{"formula": "Al2In2N3P", "sg": "#25", "xc": "r²SCAN", "density of electronic states g(E) within roughly 0.2 eV on either side of the Fermi level [states/eV per atom]": 0.061}